Computed values

| compound | space group | system | method | remark | result |
|---|---|---|---|---|---|
| In$_2$Cu$_2$Co | No. 156 | - | HSE12s | doubtful | V/N 18 Å³/atom |
| AlB$_2$ | No. 191 | - | DFT (LDA) | - | D(E) averaged from about 0.2 eV below to about 0.2 eV above E$_F$ 0.121 states/eV per atom |
| La$_6$Sb$_3$Se$_2$S | No. 12 | +1.5% uniaxial strain parallel to [010] | hybrid DFT (HSE06) | - | calculated E$_{gap}$ 0.0 eV |
| Pb2CdSnSe4 | R3m | -1.6% uniaxial strain along [0001] | DFT (r2SCAN) | - | energy relative to the unstrained structure 1.143 meV per atom; uniaxial stress (+ tensile, − compressive) -0.819 GPa |
| CO$_2$ | No. 205 | - | rVV10 | - | lowest ω$_{opt}$(Γ) (< 0 if imaginary) 73.05 cm⁻¹ |
| B2 MnNi | No. 221 | +3% uniaxial strain parallel to [111] | MACE-MPA-0 (machine-learned potential) | - | lowest ω$_{opt}$(Γ) (< 0 if imaginary) 195.7 cm⁻¹ |
| HfCuSn | F-43m | on the lattice of HfIrSn | hybrid DFT (HSE06) | - | calculated E$_{gap}$ 0.0 eV |
| MoV$_3$S$_5$Se$_3$ | No. 156 | same cell size and shape as W$_3$MoS$_5$Se$_3$ | r2SCAN+D3(BJ) | - | D(E) averaged from about 0.4 eV below to about 0.4 eV above E$_F$ 0.191 states/eV per atom; spin polarization near the Fermi level -49.33 %; largest local spin magnetic moment μ$_{spin}$ 0.983 Bohr magnetons |